According to GGA-PBEsol, the As1 Co1 P1(100) surface (space group P2_1) (5.2 Å film) (remark: doubtful: it includes the strain energy of another functional's geometry) has a surface energy of 1.1 J m-2.
At the GGA-PBEsol level, neutral interstitial Li in Al1 Bi2 O6 Sc1 (space group R3) (40-atom cell) shows a maximum host-atom displacement of 0.449 Å.